PET-OMat-S (machine-learned potential) predicts that TaNbCo4 (space group P-3m1) has a ΔH$_{f}$ of -0.18 eV atom⁻¹. r2SCAN+D3(BJ) gives C3H6Se (space group P21/c) a ΔH$_{f}$ of -0.10 eV atom⁻¹. DFT-PBEsol predicts that BiIn$_{3}$O$_{7}$ (space group #63) has a ΔH$_{f}$ of -1.34 eV atom⁻¹. DFT (LDA) predicts that Cu2SiTe3 (space group Cc) (remark: doubtful: it includes the strain energy of another functional's geometry) has a ΔH$_{f}$ of 0.08 eV atom⁻¹.